Simulation summary

O2 adsorbed on bare Ge(111), with adatoms and rest atoms (2×2) (molecular adsorbate, areal density 0.60 nm⁻²) was studied in rev-vdW-DF2//r2SCAN+rVV10 (remark: the same calculation in r2SCAN+rVV10 missed its lab check; at best metastable, as a reacted form is lower in r2SCAN+rVV10; a bond of the surface opens), where its E_ads (negative for stable adsorption) equals -0.87 eV. trifluoroacetylacetone (enol) adsorbed on Si(111), with one H on each top Si atom (molecular adsorbate, areal density 0.87 nm⁻²) was studied in rev-vdW-DF2//r2SCAN+rVV10 (remark: not checked against measurements; at best metastable, as a reacted form is lower in r2SCAN+rVV10), where its E_ads (negative for stable adsorption) equals -0.36 eV. Within rev-vdW-DF2, atomic Cl adsorbed on Si-terminated TaSi2(10-12) precovered with 15.7 Si per nm² (1.53 nm² cell) (remark: this method missed its lab check on clean surfaces; the surface itself rearranges; the layer rearranges into a lower form than its reference; an adsorbed state may be short-lived; the layer has a lower arrangement that the search missed; the layer is metastable) is found to have an adsorption energy (negative values indicate binding) of -3.75 eV. Zn adatom on the Rh(111) surface with an initial Zn areal density of 15.9 nm⁻² (slab area 1.57 × 10⁻¹⁴ cm² per cell) was studied in r2SCAN+rVV10//rev-vdW-DF2 (remark: the same calculation in rev-vdW-DF2 missed its lab check on clean surfaces; the slab's lower magnetic state isn't used), where its adsorption energy (negative values indicate binding) equals -0.76 eV.